Simulation summary

HSE06-D3(BJ)//r²SCAN+rVV10 with a ωB97M-V cluster correction gives the etch step (*O)3SiCl + HF(g) + H2O(g) → (*O)2SiClF + *OH + H2O(g) (HF breaking the Si-O back bond, with H2O as the proton's relay) on chlorine-covered α-cristobalite SiO2(101) at 4.9 Cl atoms/nm² (1.63 nm² slab model) (remark: not checked against measurements; a better way to the gas may need less; the product is barely a minimum) a desorption energy of the gaseous product of 0.34 eV.
HSE06-D3(BJ)//r²SCAN+rVV10 gives the etch step (*N)3SiF + HF(g) + NH3(g) → (*N)2SiF2 + *NH + NH3(g) (HF breaking the Si-N back bond, with NH3 as the proton's relay) on (10-10)-oriented β-Si3N4 covered by NH2 and NH species at respective areal densities of 4.5 and 4.5 per nm² (1.32 nm² slab model) (remark: not checked against measurements; a better way to the gas may need less) a desorption energy of the gaseous product of 0.45 eV.